Crystal & Space group & Theory & Shortest S nearest-neighbour distance [angstrom] & Distance from S to its farthest first-shell neighbor [angstrom] \\
\hline
V$_5$S$_8$ & C2/m, no. 12 & r²SCAN & 2.289 & 2.491 \\